{"formula": "H interstitial (H_i) near the interface, o-HfO2(100) on a-SiO2", "case": "on the a-SiO2 side, 1.5 Å from interface 2, bonds: 1 O at charge +1, 1 Hf and 1 Si at charge -1", "xc": "hybrid DFT (HSE06)", "remark": "one site in one model; one charge is only metastable; the H stays a proton, with its electrons on the stack's own atoms; this method missed its lab check; includes rebonding", "ε_vert(0 → +1) − E_VBM(orthorhombic HfO2) [eV]": 1.71, "E_rel (q: 0 → +1, after the vertical transition) [eV]": 4.51, "mass-weighted distortion ΔQ (+1/0) [amu^½ Å]": 7.3}